first intermediate in the aqueous cleavage of the Ti-N bond of TiF3-NHTi(OH)3 (a cluster model of the oxidised surface of a nitride of Ti) by HO2⁻ (keeping its O-O bond), 3 further explicit waters, etchant at 1 mol/L, a path on which the metal first binds the new group; at this point: with the bond whole and a new group other than water on the metal by B3LYP-D4/C-PCM => internuclear distance of the scissile Ti–N bond to the leaving group 2.121 Å